Simulation summary

compound	space group	functional	net magnetization [Bohr magnetons per atom]
lanthanum sesquisulfide	Pnma	r²SCAN	0.00
pyrochlore F$_6$Hg$_2$Ni$_2$S	-	r²SCAN	0.00
Se$_7$Sn$_5$	C2/m	GGA-PBEsol	0.00
Cd4ZnS5	I-4	r²SCAN+rVV10	0.00
I-copper(I) tetrathiomolybdate	I$\bar{4}$2m	r²SCAN+D4	0.00
LiAg7Ta4Nb4O24	I4mm	HSE	0.00
Nb$_2$ReTa$_3$	Cmmm	r²SCAN+rVV10	0.00
Gd$_2$PdSb$_4$	P$\bar{4}$m2	r²SCAN	0.00
germanium ditelluride	I$\bar{4}$2d	r²SCAN+rVV10	0.00
Fe$_5$Ga$_2$Mn$_5$	C2/m	r²SCAN	1.86
NiIrSi	F-43m	r²SCAN	0.00
HfNTiZn	Cmcm	r²SCAN	0.00
Bi$_5$NaNb$_4$O$_{18}$	Cm	r²SCAN	0.00
1T-tantalum ditelluride	P$\bar{3}$m1	r²SCAN+D4	0.00
Ca2Pt8Si	P-6m2	r²SCAN	0.00
Co3Sn7	Im-3m	r²SCAN	0.00